{"formula": "GeSi12C", "sg": "R3m", "case": "+1.5% isotropic strain within the (0001) plane", "xc": "r²SCAN", "lattice strain perpendicular to the (0001) planes [%]": -0.581}
{"formula": "ordered Sr0.5Ca0.5AgAs0.5P0.5", "sg": "P-3m1", "case": "+1.5% isotropic strain within the (0001) plane", "xc": "HSE06", "lattice strain perpendicular to the (0001) planes [%]": -1.050}
{"formula": "ordered In0.125Ga0.875Se0.875S0.125", "sg": "P3m1", "case": "+1% isotropic strain within the (0001) plane", "xc": "r2SCAN+D3(BJ)", "lattice strain perpendicular to the (0001) planes [%]": -0.580}
{"formula": "LiNbO3-type MgTiO3", "sg": "R3c", "case": "+2% biaxial strain in the (0001) plane", "xc": "HSE06", "lattice strain perpendicular to the (0001) planes [%]": -1.271}
{"formula": "CaLaPd2As2", "sg": "P-3m1", "case": "-2.25% isotropic strain within the (0001) plane", "xc": "r²SCAN", "lattice strain perpendicular to the (0001) planes [%]": 1.681}
{"formula": "ordered Hg0.375Mg0.625S0.875Se0.125", "sg": "P3m1", "case": "+2% isotropic strain within the (0001) plane", "xc": "r²SCAN", "lattice strain perpendicular to the (0001) planes [%]": -1.857}
{"formula": "ordered In2.5Al0.5As0.5P3.5", "sg": "R3m", "case": "-3% isotropic strain within the (0001) plane", "xc": "r²SCAN", "lattice strain perpendicular to the (0001) planes [%]": 1.776}
{"formula": "In4Ga2N3As3", "sg": "P3m1", "case": "+0.75% biaxial strain in the (0001) plane", "xc": "r²SCAN", "lattice strain perpendicular to the (0001) planes [%]": -0.463}
{"formula": "YOI", "sg": "R-3m", "case": "-2.4% isotropic strain within the (0001) plane", "xc": "r2SCAN+D3(BJ)", "lattice strain perpendicular to the (0001) planes [%]": 1.222}
{"formula": "NiCu2Sn4", "sg": "R-3m", "case": "-1.5% biaxial strain in the (0001) plane", "xc": "r²SCAN", "lattice strain perpendicular to the (0001) planes [%]": 1.444}
{"formula": "4Hb-TaS2", "sg": "P63/mmc", "case": "+1% biaxial strain in the (0001) plane", "xc": "r2SCAN+D3(BJ)", "lattice strain perpendicular to the (0001) planes [%]": -0.394}
{"formula": "YTa7O19", "sg": "P-6c2", "case": "+1.5% biaxial strain in the (0001) plane", "xc": "r²SCAN", "lattice strain perpendicular to the (0001) planes [%]": -0.835}